With TM, we obtain for germanium on the tellurium site (GeTe) in NiAs-type MgTe (space group P6₃/mmc) (site fraction 1/24) a net spin moment of the cell of 1.996 μB and a largest spin moment on one atom of 0.481 μB.
With r2SCAN+D3(BJ), we obtain for Mn substituting for Sb (3-fold site) in Sb2AsS2 (space group C2/m) (1 in 12) a net spin moment of the cell of 4.001 μB and a largest spin moment on one atom of 4.081 μB.